DFT results

InGaZnO₄ quenched into the amorphous state at 270 K ps⁻¹, O atom (bonded to 3 In; to 3 In and 1 Zn without the defect; 3.92 Å from the defect) at an O vacancy holding two H (charge 0; as two H on metals; the missing O was bonded to 1 In, 1 Ga and 2 Zn; nearest metals Ga at 1.9 Å, Zn at 2.1 Å, Zn at 3.1 Å, In at 3.3 Å and In at 3.4 Å) by HSE06 on r2SCAN geometries (remark: such values missed their lab check; a learned potential made the glass; includes a lasting rearrangement of the glass) => nuclear quadrupole coupling constant C_Q of ¹⁷O 4.96 MHz